I16LuO80Pr15 (C2) by HSE06 (remark: 4f levels left out) -> bandgap calculated with spin–orbit coupling (SOC) 3.16 eV
As32Be16Si15Ti (I-4) by r²SCANh -> bandgap calculated with spin–orbit coupling (SOC) 1.51 eV, theoretical density 4.12 g/cm^3, ΔE vs. competing phases 23 meV atom⁻¹
Al7As8Ga8InP8 (P1) by r²SCANh -> bandgap calculated with spin–orbit coupling (SOC) 1.97 eV, theoretical density 4.07 g/cm^3, ΔE vs. competing phases 39 meV atom⁻¹
Cd8Mg3SnTe12 (P1) by HSEsol -> bandgap calculated with spin–orbit coupling (SOC) 1.00 eV, theoretical density 5.27 g/cm^3, ΔE vs. competing phases 45 meV atom⁻¹
P7S32SbSn8Tl8 (P1) by HSEsol -> bandgap calculated with spin–orbit coupling (SOC) 2.00 eV, theoretical density 4.69 g/cm^3, ΔE vs. competing phases 22 meV atom⁻¹
YBi7Si8O28 (C2) by r²SCANh -> bandgap calculated with spin–orbit coupling (SOC) 3.25 eV, theoretical density 6.15 g/cm^3, ΔE vs. competing phases 49 meV atom⁻¹
Ba24O40Sn7Zr (I-4m2) by HSE06 -> bandgap calculated with spin–orbit coupling (SOC) 3.03 eV, theoretical density 6.06 g/cm^3, ΔE vs. competing phases 110 meV atom⁻¹
Ga18O19(AsO4)5(NO3) (P1) by r²SCANh -> bandgap calculated with spin–orbit coupling (SOC) 3.81 eV, theoretical density 5.22 g/cm^3, ΔE vs. competing phases 37 meV atom⁻¹